When Ca5Te4Se [Immm] is calculated with r2SCAN+rVV10, the one-dimensional r.m.s. amplitude of vibration of calcium atoms at 298 K is 0.107 angstrom, the one-dimensional r.m.s. amplitude of vibration of tellurium atoms at 298 K is 0.097 angstrom and the one-dimensional r.m.s. amplitude of vibration of selenium atoms at 298 K is 0.101 angstrom.

We ran DFT-r2SCAN on Cu2MnSiSe4 [Pmn2_1, no. 31] and found that its one-dimensional r.m.s. amplitude of vibration of copper atoms at 298 K is 0.134 angstrom, its one-dimensional r.m.s. amplitude of vibration of manganese atoms at 298 K is 0.124 angstrom, its one-dimensional r.m.s. amplitude of vibration of silicon atoms at 298 K is 0.094 angstrom and its one-dimensional r.m.s. amplitude of vibration of selenium atoms at 298 K is 0.103 angstrom.

When Al2WO6 [P-31m, no. 162] is calculated with DFT-r2SCAN, the one-dimensional r.m.s. amplitude of vibration of aluminum atoms at 298 K is 0.056 angstrom, the one-dimensional r.m.s. amplitude of vibration of tungsten atoms at 298 K is 0.041 angstrom and the one-dimensional r.m.s. amplitude of vibration of oxygen atoms at 298 K is 0.059 angstrom.

We ran DFT-r2SCAN on ErMoO4F [P2_1/c, no. 14] and found that its one-dimensional r.m.s. amplitude of vibration of erbium atoms at 298 K is 0.073 angstrom, its one-dimensional r.m.s. amplitude of vibration of molybdenum atoms at 298 K is 0.074 angstrom, its one-dimensional r.m.s. amplitude of vibration of oxygen atoms at 298 K is 0.101 angstrom and its one-dimensional r.m.s. amplitude of vibration of fluorine atoms at 298 K is 0.104 angstrom.

We ran DFT-r2SCAN on YGe3 [Cmcm] and found that its one-dimensional r.m.s. amplitude of vibration of yttrium atoms at 298 K is 0.073 angstrom and its one-dimensional r.m.s. amplitude of vibration of germanium atoms at 298 K is 0.092 angstrom.

When Ba2HfO4 [I4/mmm, no. 139] is calculated with DFT-r2SCAN, the one-dimensional r.m.s. amplitude of vibration of barium atoms at 298 K is 0.084 angstrom, the one-dimensional r.m.s. amplitude of vibration of hafnium atoms at 298 K is 0.059 angstrom and the one-dimensional r.m.s. amplitude of vibration of oxygen atoms at 298 K is 0.101 angstrom.

We ran DFT-r2SCAN on russellite BWO and found that its one-dimensional r.m.s. amplitude of vibration of bismuth atoms at 298 K is 0.084 angstrom, its one-dimensional r.m.s. amplitude of vibration of tungsten atoms at 298 K is 0.062 angstrom and its one-dimensional r.m.s. amplitude of vibration of oxygen atoms at 298 K is 0.096 angstrom.

We ran DFT-r2SCAN on Ba2H3Br [P-3m1, no. 164] and found that its one-dimensional r.m.s. amplitude of vibration of barium atoms at 298 K is 0.110 angstrom, its one-dimensional r.m.s. amplitude of vibration of hydrogen atoms at 298 K is 0.184 angstrom and its one-dimensional r.m.s. amplitude of vibration of bromine atoms at 298 K is 0.134 angstrom.

We ran DFT-r2SCAN on Sr2GeN2 [P42/mbc] and found that its one-dimensional r.m.s. amplitude of vibration of strontium atoms at 298 K is 0.085 angstrom, its one-dimensional r.m.s. amplitude of vibration of germanium atoms at 298 K is 0.084 angstrom and its one-dimensional r.m.s. amplitude of vibration of nitrogen atoms at 298 K is 0.091 angstrom.

We ran r2SCAN+U+rVV10 on Sr2FeO3Br [P4/nmm] and found that its one-dimensional r.m.s. amplitude of vibration of strontium atoms at 298 K is 0.083 angstrom, its one-dimensional r.m.s. amplitude of vibration of iron atoms at 298 K is 0.070 angstrom, its one-dimensional r.m.s. amplitude of vibration of oxygen atoms at 298 K is 0.093 angstrom and its one-dimensional r.m.s. amplitude of vibration of bromine atoms at 298 K is 0.100 angstrom.

When Al2(Se2O5)(SeO3)2 [Pc, no. 7] is calculated with DFT-r2SCAN, the one-dimensional r.m.s. amplitude of vibration of aluminum atoms at 298 K is 0.074 angstrom, the one-dimensional r.m.s. amplitude of vibration of selenium atoms at 298 K is 0.080 angstrom and the one-dimensional r.m.s. amplitude of vibration of oxygen atoms at 298 K is 0.098 angstrom.

We ran DFT-r2SCAN on Sr3MgSi2O8 [C2/c] and found that its one-dimensional r.m.s. amplitude of vibration of strontium atoms at 298 K is 0.091 angstrom, its one-dimensional r.m.s. amplitude of vibration of magnesium atoms at 298 K is 0.074 angstrom, its one-dimensional r.m.s. amplitude of vibration of silicon atoms at 298 K is 0.064 angstrom and its one-dimensional r.m.s. amplitude of vibration of oxygen atoms at 298 K is 0.097 angstrom.

We ran DFT-r2SCAN on Ti5Sn3 [P6_3/mcm, no. 193] and found that its one-dimensional r.m.s. amplitude of vibration of titanium atoms at 298 K is 0.084 angstrom and its one-dimensional r.m.s. amplitude of vibration of tin atoms at 298 K is 0.074 angstrom.

We ran r2SCAN+U on InCrSbO6 [P42nm] and found that its one-dimensional r.m.s. amplitude of vibration of indium atoms at 298 K is 0.063 angstrom, its one-dimensional r.m.s. amplitude of vibration of chromium atoms at 298 K is 0.056 angstrom, its one-dimensional r.m.s. amplitude of vibration of antimony atoms at 298 K is 0.054 angstrom and its one-dimensional r.m.s. amplitude of vibration of oxygen atoms at 298 K is 0.075 angstrom.

We ran r2SCAN+U on SrMnSbO6 [P312, no. 149] and found that its one-dimensional r.m.s. amplitude of vibration of strontium atoms at 298 K is 0.100 angstrom, its one-dimensional r.m.s. amplitude of vibration of manganese atoms at 298 K is 0.087 angstrom, its one-dimensional r.m.s. amplitude of vibration of antimony atoms at 298 K is 0.083 angstrom and its one-dimensional r.m.s. amplitude of vibration of oxygen atoms at 298 K is 0.101 angstrom.

We ran DFT-r2SCAN on TlScS2 [P6_3/mmc, no. 194] and found that its one-dimensional r.m.s. amplitude of vibration of thallium atoms at 298 K is 0.163 angstrom, its one-dimensional r.m.s. amplitude of vibration of scandium atoms at 298 K is 0.091 angstrom and its one-dimensional r.m.s. amplitude of vibration of sulfur atoms at 298 K is 0.092 angstrom.

When Tb2Co(SO4)2(TeO3)2 [P-1, no. 2] is calculated with r2SCAN+U, the one-dimensional r.m.s. amplitude of vibration of terbium atoms at 298 K is 0.080 angstrom, the one-dimensional r.m.s. amplitude of vibration of cobalt atoms at 298 K is 0.083 angstrom, the one-dimensional r.m.s. amplitude of vibration of tellurium atoms at 298 K is 0.084 angstrom, the one-dimensional r.m.s. amplitude of vibration of sulfur atoms at 298 K is 0.084 angstrom and the one-dimensional r.m.s. amplitude of vibration of oxygen atoms at 298 K is 0.109 angstrom.

We ran DFT-r2SCAN on SrCaTi2Ge2O10 [P21] and found that its one-dimensional r.m.s. amplitude of vibration of strontium atoms at 298 K is 0.096 angstrom, its one-dimensional r.m.s. amplitude of vibration of calcium atoms at 298 K is 0.093 angstrom, its one-dimensional r.m.s. amplitude of vibration of titanium atoms at 298 K is 0.069 angstrom, its one-dimensional r.m.s. amplitude of vibration of germanium atoms at 298 K is 0.064 angstrom and its one-dimensional r.m.s. amplitude of vibration of oxygen atoms at 298 K is 0.086 angstrom.

We ran r2SCAN+U on ZnFe2F6 [P4_2/mnm, no. 136] and found that its one-dimensional r.m.s. amplitude of vibration of zinc atoms at 298 K is 0.086 angstrom, its one-dimensional r.m.s. amplitude of vibration of iron atoms at 298 K is 0.083 angstrom and its one-dimensional r.m.s. amplitude of vibration of fluorine atoms at 298 K is 0.110 angstrom.

We ran r2SCAN+rVV10 on YAgTeS [R-3m, no. 166] and found that its one-dimensional r.m.s. amplitude of vibration of silver atoms at 298 K is 0.147 angstrom, its one-dimensional r.m.s. amplitude of vibration of yttrium atoms at 298 K is 0.100 angstrom, its one-dimensional r.m.s. amplitude of vibration of tellurium atoms at 298 K is 0.107 angstrom and its one-dimensional r.m.s. amplitude of vibration of sulfur atoms at 298 K is 0.098 angstrom.

When BaSrAuN [Cmcm, no. 63] is calculated with r2SCAN+rVV10, the one-dimensional r.m.s. amplitude of vibration of barium atoms at 298 K is 0.111 angstrom, the one-dimensional r.m.s. amplitude of vibration of strontium atoms at 298 K is 0.099 angstrom, the one-dimensional r.m.s. amplitude of vibration of gold atoms at 298 K is 0.151 angstrom and the one-dimensional r.m.s. amplitude of vibration of nitrogen atoms at 298 K is 0.112 angstrom.

We ran r2SCAN+rVV10 on K2NaBP2 [C2/m, no. 12] and found that its one-dimensional r.m.s. amplitude of vibration of potassium atoms at 298 K is 0.168 angstrom, its one-dimensional r.m.s. amplitude of vibration of sodium atoms at 298 K is 0.164 angstrom, its one-dimensional r.m.s. amplitude of vibration of boron atoms at 298 K is 0.133 angstrom and its one-dimensional r.m.s. amplitude of vibration of phosphorus atoms at 298 K is 0.152 angstrom.

When ordered Sc0.125Ga0.875N [Cm, no. 8] is calculated with DFT-r2SCAN, the one-dimensional r.m.s. amplitude of vibration of scandium atoms at 298 K is 0.063 angstrom, the one-dimensional r.m.s. amplitude of vibration of gallium atoms at 298 K is 0.060 angstrom and the one-dimensional r.m.s. amplitude of vibration of nitrogen atoms at 298 K is 0.065 angstrom.

We ran DFT-r2SCAN on Sc3GaO [Cmcm, no. 63] and found that its one-dimensional r.m.s. amplitude of vibration of scandium atoms at 298 K is 0.073 angstrom, its one-dimensional r.m.s. amplitude of vibration of gallium atoms at 298 K is 0.085 angstrom and its one-dimensional r.m.s. amplitude of vibration of oxygen atoms at 298 K is 0.075 angstrom.